Calculations on PdPt5Cu4 (space group P4/mmm) with r2SCAN yield a magnetic moment on the palladium atom of 0.11 μ_B.
With r²SCAN+U, we obtain for Li3Cr2(PO4)2F2 (space group P-1) a magnetic moment on the fluorine atom of 0.03 μ_B.
With r²SCAN+rVV10, we obtain for Yb(IO3)3·2H2O (space group P-1) a magnetic moment on the ytterbium atom of 0.95 μ_B.
With r2SCAN, we obtain for Ni4Rh5 (space group I4/mmm) a magnetic moment on the nickel atom of 0.94 μ_B.